First-principles data

## monoclinic FeRbTe$_2$ [C2/c], in the KFeTe$_2$ lattice
MS2 results
magnetic moment: 0.00 μB per atom

## tetragonal ordered ZnSe$_{0.5}$S$_{0.5}$ [P$\bar{4}$m2], biaxially strained by -1% in the (001) plane
DFT-PBE results
volume: 21.6 Å³ per atom

## rhombohedral ordered LiTa$_{0.5}$Nb$_{0.5}$O$_3$ [R$\bar{3}$]
SevenNet-l3i5+D3(BJ) (machine-learned potential) results
volume: 10.8 Å³ per atom

## hexagonal ordered K$_{0.5}$Li$_{0.5}$Te [P6$_3$/mmc]
PET-OMAD-S (machine-learned potential) results
remark: without LO-TO splitting
highest zone-center phonon: 200 cm⁻¹

## ReSSe, two-dimensional crystal
DFT (r2SCAN) results
work function: 4.59 eV

## Hf3Nb3Al2C4 [P-3m1], +1.5% uniaxial strain along [0001], other dimensions held
revPBE results
density of states within about 0.4 eV of the Fermi level: 0.316 states/eV per atom

## Ba3ZrHf2O9 [P4/mmm]
PET-MAD-S 1.6+D3(BJ) (machine-learned potential) results
volume: 14.5 Å³ per atom

## tetragonal MoTaO$_4$ [I4$_1$md]
PET-OMat-S (machine-learned potential) results
remark: doubtful: it relaxed to a cell whose proportions differ from the given one's by over 8%
lowest optical phonon at the zone centre (negative if imaginary): 104.2 cm⁻¹

## orthorhombic lanthanum dititanate [Cmc2$_1$], biaxially strained by -1% in the (010) plane
DFT-PBEsol results
energy relative to the unstrained cell: 2.940 meV/atom
mean in-plane stress, positive in tension: -3.859 GPa

## tetragonal MgKCsSe$_2$ [P$\bar{4}$m2]
PBEsol+SOC results
electron effective mass: 0.29 electron masses

## rhombohedral V$_2$CO [R$\bar{3}$m], biaxially strained by +2% in the (0001) plane
DFT-PBE results
density of states at the Fermi level: 0.558 states/eV per atom
mean Fermi velocity: 3.742 10⁵ m/s
mean in-plane stress, positive in tension: 8.968 GPa

## orthorhombic Sc$_5$GaN$_6$ [Amm2], biaxially strained by -1% in the (001) plane
DFT (r2SCAN) results
electron effective mass: 0.52 electron masses